First-principles data

- InAl2P2As (space group Cm, #8), (010) surface, 8.0 Å film: hybrid DFT (HSE06) surface energy 0.8 J/m^2
- Ca2CrTaO6 (space group C2/m, #12), neutral Ca monovacancy, 40-atom cell: SOGGA11 (remark: not the ground state) calculated widest band gap in the vicinity of the Fermi level 0.829 eV, calculated HOMO-LUMO energy gap ΔE_HL 0.000 eV
- YNi4Sn6 (space group I-42m, #121), (001) surface, 13.9 Å film: DFT (LDA) work function φ 4.5 eV
- HfGe (space group Fm-3m, #225), (001) surface, 16.1 Å film: DFT-PBEsol electronic DOS in a window of about ±0.2 eV centered on the Fermi energy 0.223 states/eV per atom
- InGa3Al2P6 (space group C2, #5), (100) surface, 11.7 Å film: MACE-MPA-0 (machine-learned potential) surface energy 0.7 J/m^2
- RbBa2TaO5 (space group Immm, #71): MACE-MPA-0 (machine-learned potential) frequency of the lowest Γ-point optical mode (negative values denote imaginary frequencies) -77.60 cm^-1
- BaZn2Sb2 (space group Pnma, #62), (010) surface, 9.0 Å film: DFT (r2SCAN) surface energy 0.5 J/m^2
- Cu4Ge (space group P4/nbm): hybrid DFT (HSE06) electronic DOS in a window of about ±0.4 eV centered on the Fermi energy 0.198 states/eV per atom
- LaFI2, Bi-for-La substitution in a sheet, 1 in 9: DFT-PBEsol substitution energy E_sub 5.4 eV
- CrP4 (space group C2/c), (001) surface, 5.3 Å film: hybrid DFT (HSE06) (remark: doubtful: it includes the strain energy of another functional's geometry) surface energy 1.2 J/m^2
- Y3Fe2Ge7 (space group P2/m), neutral Ge vacancy (site 2 of 4), 24-atom cell, from the pure elements: hybrid DFT (HSE06) (remark: doubtful: it includes the strain energy of another functional's geometry) defect formation enthalpy ΔH_f -0.6 eV
- MgV2Cl6 (space group C2/m, #12): r2SCAN+D3(BJ) (remark: not the ground state; doubtful) harmonic average of the effective mass of holes over crystal directions 5.510 m0
- Ba2MgAu4Zn3 (space group P-4m2), neutral Au vacancy (site 3 of 3), 30-atom cell: WC electronic DOS in a window of about ±0.4 eV centered on the Fermi energy 0.493 states/eV per atom
- FeTa2S6 (space group C2/m, #12): r2SCAN+rVV10 a 12.09 angstrom, unit-cell parameter b 3.288 angstrom, lattice parameter c 9.896 angstrom, crystal density 5.854 g/cm3, mean nearest-neighbor separation 2.352 angstrom, β angle of the conventional unit cell 118.3 deg
- Rh4Ni3Ge (space group I4/mmm, #139), (100) surface, 5.7 Å film: hybrid DFT (HSE06) (remark: doubtful) work function φ 4.7 eV
- RaCdSbF (space group P4/nmm, #129): DD-RSH-CAM calculated widest band gap in the vicinity of the Fermi level 0.982 eV, calculated HOMO-LUMO energy gap ΔE_HL 0.982 eV
- ZrMnPt2 (space group I-4m2, #119), (100) surface, 7.8 Å film: vdW-DF-C09 magnetic moment 0.9 Bohr magnetons per atom
- WRh3 (space group P63/mmc, #194), Cr-for-W substitution, 1 in 6: r2SCAN+rVV10 electronic DOS in a window of about ±0.4 eV centered on the Fermi energy 0.751 states/eV per atom, spin polarization near the Fermi level 14.72 %, net spin magnetic moment per cell 2.006 μB, maximum spin magnetic moment on a single atom 2.841 μB
- La3Co (space group Pnma), (100) surface, 10.4 Å film: hybrid DFT (HSE06) electronic DOS in a window of about ±0.2 eV centered on the Fermi energy 0.894 states/eV per atom
- Ru3Pt5 (space group P4/mmm, #123), (110) surface, 7.7 Å film: DFT (r2SCAN) (remark: doubtful) electronic DOS in a window of about ±0.2 eV centered on the Fermi energy 1.320 states/eV per atom
- PbCd3S4 (space group Cm, #8), Cl-for-S substitution (next to 3 Cd), 1 in 16: DFT (r2SCAN) a 15.05 angstrom, unit-cell parameter b 4.250 angstrom, lattice parameter c 6.957 angstrom, mean dopant–neighbour distance over the 3 closest atoms 2.701 angstrom, lattice volume change on a per-atom basis 1.635 %
- MgLa2 (space group Cmcm, #63), (100) surface, 7.6 Å film: DFT-PBEsol electronic DOS in a window of about ±0.2 eV centered on the Fermi energy 1.288 states/eV per atom
- Ti3Nb2Al2 (space group R-3m, #166): hybrid DFT (HSE06) (remark: doubtful: it includes the strain energy of another functional's geometry) formation energy per atom -0.3 eV per atom
- HfPd2Au (space group P4/mmm, #123), (110) surface, 12.1 Å film: HSE12s work function φ 4.5 eV
- Ba4Cd4P4BrCl3 (space group R3m, #160): PET-MAD-S 1.6+D3(BJ) (machine-learned potential) volume 29 Å³/atom
- In3Ga2AlN6 (space group R3), O substituting for N (site 1 of 4), 16.7% O: DFT (r2SCAN) calculated widest band gap in the vicinity of the Fermi level 0.784 eV, calculated HOMO-LUMO energy gap ΔE_HL 0.000 eV
- MgZrAu6 (space group C2/m, #12), neutral Au antisite on the Zr site, 32-atom cell, from the pure elements: DFT-PBEsol defect formation enthalpy ΔH_f 2.3 eV
- Ta4CoSi (space group I422), (100) surface, 9.2 Å film: hybrid DFT (HSE06) work function φ 3.4 eV
- Sc3Ru2Al (space group P4/mmm, #123), (110) surface, 4.6 Å film: hybrid DFT (HSE06) work function φ 4.0 eV
- FeCo6Ga5 (space group Cmmm, #65), (010) surface, 18.1 Å film: DFT (r2SCAN) magnetic moment 0.6 Bohr magnetons per atom
- Li2MoOF5 (space group Cm), neutral Mo-on-Li antisite, 27-atom cell: hybrid DFT (HSE06) calculated HOMO-LUMO energy gap ΔE_HL 0.189 eV, net spin magnetic moment per cell 6 μB, maximum spin magnetic moment on a single atom 2.506 μB
- IrBiSe (space group P213), (001) surface, 9.4 Å film: DFT-PBEsol calculated electronic band gap 0.0 eV